Al2Co3Nb (P4/mmm), at 20 GPa by r2SCAN meta-GGA => density of states within about 0.2 eV of the Fermi level 0.412 states/eV per atom
GaAlAsBi (R3m) by LAK => density of states within about 0.2 eV of the Fermi level 0.034 states/eV per atom
α-tungsten monoboride by HISS => density of states within about 0.2 eV of the Fermi level 0.234 states/eV per atom
InScCaMg (F-43m) by r2SCAN meta-GGA => density of states within about 0.2 eV of the Fermi level 0.585 states/eV per atom, mean Fermi velocity 3.359 10⁵ m/s, Drude plasma energy (mean over directions) 2.688 eV, resistivity times mean free path, ρλ (mean over directions) 25.55 10⁻¹⁶ Ω m²
CuAg2Mg (I4/mmm), +1.2% biaxial strain in the (110) plane by r²SCAN+SOC => density of states within about 0.2 eV of the Fermi level 0.284 states/eV per atom, mean Fermi velocity 12.63 10⁵ m/s, energy relative to the unstrained cell 1.905 meV/atom, mean in-plane stress, positive in tension 1.721 GPa
Ga2CdZr (P4/mmm) by vdW-DF2 => density of states within about 0.2 eV of the Fermi level 0.366 states/eV per atom
ZnCo2Ge2 (P-3m1), on the lattice of Co2SiGe2 by HISS => density of states within about 0.2 eV of the Fermi level 0.328 states/eV per atom
SnGe4C (P3m1) by HSE06 hybrid DFT => density of states within about 0.2 eV of the Fermi level 0.116 states/eV per atom
NiCu5Pt2 (I4/mmm), -2% biaxial strain in the (100) plane by DFT (PBEsol) (remark: doubtful: the average over energy may be far from the value at the Fermi level itself, and can even change the other way) => density of states within about 0.2 eV of the Fermi level 0.777 states/eV per atom
L12 InPt3, +1.2% uniaxial strain along [001] by WC => density of states within about 0.2 eV of the Fermi level 0.774 states/eV per atom, mean Fermi velocity 3.858 10⁵ m/s
PdVGeSi (Pmn21) by DFT (PBEsol) => density of states within about 0.2 eV of the Fermi level 0.744 states/eV per atom, shear modulus (Hill average) 58.98 GPa, Young's modulus (Hill average) 157.6 GPa, Poisson's ratio (Hill average) 0.336, longitudinal speed of sound in a polycrystal 5.672 km/s, transverse speed of sound in a polycrystal 2.818 km/s
Ru3Al (Fm-3m), on the lattice of Fe3Al by AM05 => density of states within about 0.2 eV of the Fermi level 0.911 states/eV per atom, mean Fermi velocity 2.369 10⁵ m/s
Heusler FeCo2Ge (Fm-3m), +1.6% uniaxial strain along [111], other dimensions held by DFT (PBEsol) => density of states within about 0.2 eV of the Fermi level 1.149 states/eV per atom, mean Fermi velocity 2.117 10⁵ m/s, spin polarisation near the Fermi level -66.96 %, largest spin moment on one atom 2.822 μB, energy relative to the unstrained cell 3.039 meV/atom, uniaxial stress, positive in tension 5.540 GPa
ZnCu3Ag2 (P4/mmm) by r²SCAN+SOC => density of states within about 0.2 eV of the Fermi level 0.282 states/eV per atom
full-Heusler SnPd2Hf, +0.8% biaxial strain in the (001) plane by HSE06 hybrid DFT => density of states within about 0.2 eV of the Fermi level 0.303 states/eV per atom, mean Fermi velocity 6.255 10⁵ m/s, energy relative to the unstrained cell 0.078 meV/atom, mean in-plane stress, positive in tension 0.135 GPa
WZr2Si6 (C222) by r2SCAN meta-GGA => density of states within about 0.2 eV of the Fermi level 0.224 states/eV per atom